Simulation summary

MgGeN₂ (magnesium germanium nitride) [P3m1, trigonal], neutral N monovacancy (next to 1 Ge), 36-atom cell by PBE0 (remark: doubtful) => net spin moment of the cell 0.500 μB, largest spin moment on one atom 0.023 μB
HfSiC₂ [R3m, rhombohedral], neutral Hf monovacancy, 28-atom cell by TASK => net spin moment of the cell 2 μB, largest spin moment on one atom 0.290 μB
BaAlBO3F2 [P-62c], K substituting for Ba, 1 in 6 by BLYP => net spin moment of the cell 1 μB, largest spin moment on one atom 0.065 μB
RbNaH₂O₂ [Pm, monoclinic], F on the O site (5-fold site), under +1% of biaxial strain in the (001) plane (on the ordered crystal's own axes), 25% F by DFT-PBEsol (remark: doubtful: the moment doesn't fit the electron count, so bands are partly filled on this k-mesh) => net spin moment of the cell 0.804 μB, largest spin moment on one atom 0.049 μB